Calculated properties

Within DFT-r2SCAN, a (11-20) slab of AuClCsRb (space group R3m) (9.6 Å thick) is found to have a calculated band-gap energy of 3.17 eV.
When bulk CdTe (F-43m) is measured, the band gap is 1.5 eV (bulk). Within DFT-HSE06, a (001) slab of CdTe (cadmium telluride) (space group P42/mnm) (11.5 Å thick) is found to have a calculated band-gap energy of 2.12 eV.
Within HSE12, a (010)-oriented film of NbPd2 (film thickness ~10 Å) is found to have a calculated band-gap energy of 0.00 eV.
A (110) slab of Au2RhSr8 (space group C2/m) (7.6 Å thick) was studied in DFT-HSE06, where its calculated band-gap energy equals 0.00 eV.
Within DFT-HSE06, As3Au8Cs2PRb2 (space group C222) is found to have a calculated band-gap energy of 1.68 eV.
A (10-10)-oriented film of Co4FePt (about 10 Å thick, with nickel in place of the outermost cobalt) was studied in DFT-PBEsol, where its calculated band-gap energy equals 0.00 eV.
Fe2Ni3V (space group P4/mmm) was studied in PBEsol+DMFT, where its calculated band-gap energy equals 0.00 eV.
InPtTi (space group P-62m) was studied in DFT-r2SCAN, where its calculated band-gap energy equals 0.00 eV.
Within HSE06+D3(BJ), Mo3S5SeTaTe2 (space group Cm) is found to have a calculated band-gap energy of 0.00 eV.
Within DFT-HSE06, a (001) slab of Al2GeMn (space group Cmcm) (3.9 Å thick) is found to have a calculated band-gap energy of 0.00 eV.
Within rVV10, SSbScSe2 (space group Pm) is found to have a calculated band-gap energy of 0.72 eV.
Within rMS-RPBEl, a (110)-oriented film of InP (indium phosphide) (about 10 Å thick, with antimony in place of the outermost phosphorus) is found to have a calculated band-gap energy of 0.39 eV.
Within DFT (LDA), a (110) slab of ordered ZrIn0.5Al0.5 (space group P4/mmm) (6.5 Å thick) is found to have a calculated band-gap energy of 0.00 eV.
GeMnZr (space group I4/mmm) was studied in DFT-HSE06, where its calculated band-gap energy equals 0.00 eV.
Within HSE06+D3(BJ), CaRe2O8 (calcium perrhenate) (space group C2/m) is found to have a calculated band-gap energy of 5.50 eV.
Within mBEEF, the (110) surface of Ca2AuGa (space group P4/mmm) (5.0 Å film) is found to have a calculated band-gap energy of 0.00 eV.
In the lab, TiO2 (P42/mnm) shows a band gap of 3.0 eV (rutile). rutile TiO2 (space group P42/mnm) was studied in DFT-r2SCAN, where its calculated band-gap energy equals 2.21 eV.
A (010) slab of ordered Ge0.75Si0.25 (space group Pmc21) (slab thickness 20.6 Å, H-passivated) was studied in DFT-PBEsol, where its calculated band-gap energy equals 0.35 eV.
Within HSE12s, a (010)-oriented film of RuTa (about 10 Å thick, with cobalt in place of the outermost ruthenium) is found to have a calculated band-gap energy of 0.00 eV.
Within DFT-r2SCAN, a (001) slab of ordered LaP0.2Sb0.8 (space group I4/mmm) (15.9 Å thick) is found to have a calculated band-gap energy of 0.00 eV.
A (001) slab of O6TaTi2 (space group P42/mnm) (13.4 Å thick) was studied in r²SCAN+D3(BJ)-ATM, where its calculated band-gap energy equals 0.00 eV.
As measured, bulk VSi2 (P6222) has a band gap of 0 eV (a metal, no gap). Within PBEsol+DMFT, a (11-20) slab of hexagonal vanadium disilicide (5.3 Å thick) is found to have a calculated band-gap energy of 0.00 eV.
Within HSE12, a (101) slab of Cu2Hf3Rh (space group P4/mmm) (9.2 Å thick) is found to have a calculated band-gap energy of 0.00 eV.
A (110) slab of Ba3LaS4 (space group P2/c) (11.1 Å thick) was studied in HISS, where its calculated band-gap energy equals 0.00 eV.
BrN3Pb (space group P21/m) was studied in DSH, where its calculated band-gap energy equals 4.24 eV.
Within DFT-HSE06, Sn4SbP2 (space group R-3m) is found to have a calculated band-gap energy of 0.00 eV.
Within DFT-PBEsol, a (100) slab of Mo2NbV6 (space group C2/m) (9.1 Å thick) is found to have a calculated band-gap energy of 0.00 eV.
A (11-20) slab of CaHg2 (space group P6/mmm) (7.3 Å thick) was studied in HSEsol, where its calculated band-gap energy equals 0.00 eV.
A (100) slab of CoGaMn (space group I4mm) (4.4 Å thick) was studied in DFT-HSE06, where its calculated band-gap energy equals 0.00 eV.
A (10-10) slab of In2Pd4Ti3 (space group P-3m1) (3.8 Å thick) was studied in DFT-r2SCAN, where its calculated band-gap energy equals 0.00 eV.
A (010) slab of Ba4Br4Ge (space group C2/m) (9.5 Å thick) was studied in DFT-HSE06, where its calculated band-gap energy equals 0.81 eV.
Within DFT-r2SCAN, vacancy-ordered double perovskite potassium hexachlorotitanate (space group Fm-3m) is found to have a calculated band-gap energy of 2.39 eV.